DFT results

According to r²SCAN, MnNi6Sn (P-6m2) has a net magnetic moment μ of 0.8 μB per atom. At the r²SCAN level, Zr2ZnC (R-3m) shows an average Zr Bader charge of 1.60 e, an average Zn Bader charge of -1.04 e and an average C Bader charge of -2.16 e. According to r²SCAN, Zn<sub>2</sub>Ir<sub>2</sub>CoFeNb<sub>2</sub> (P-4m2) has an occupation n_5d per Ir atom of 8.1, an occupied Ir 5d band centre relative to E<sub>F</sub> of -3.33 eV, an occupation n_3d per Zn atom of 9.9 and an occupied Zn 3d band centre relative to E<sub>F</sub> of -7.23 eV. At the r²SCAN level, intermetallic Mg<sub>2</sub>Pd<sub>3</sub>Au<sub>4</sub> (C2/m) shows a bulk modulus B<sub>0</sub> of 138 GPa. According to r²SCAN, intermetallic NiPt (Cm) has an elastic constant C<sub>46</sub> of -22.2 GPa. According to r²SCAN, Zr<sub>4</sub>NS (I4<sub>1</sub>md) has an absolute value of the nuclear quadrupole coupling constant of sulfur of 2.41 MHz and a highest pure quadrupole resonance frequency of sulfur of 1.22 MHz. At the r²SCAN shifted to the HSE06 gap level, strontium yttrium niobate (C2/m) shows a n<sub>b</sub>(589 nm) of 2.04, a refractive index at 589 nm in a direction 5° from the a axis of 2.05 and a refractive index n for 589 nm light polarised almost normal to the a–b plane of 2.06. According to r²SCAN+rVV10, 3R-Ta2CS2 (R-3m) has an ε<sub>2</sub> at 0.5 eV excluding the intraband (Drude) term of 56, an ε<sub>2</sub> at 0.75 eV excluding the intraband (Drude) term of 23, an ε<sub>2</sub> at 1 eV excluding the intraband (Drude) term of 6.6, an ε<sub>2</sub> at 1.25 eV excluding the intraband (Drude) term of 3.2, an ε<sub>2</sub> at 1.5 eV excluding the intraband (Drude) term of 2.6 and an ε<sub>2</sub> at 2 eV excluding the intraband (Drude) term of 2.6.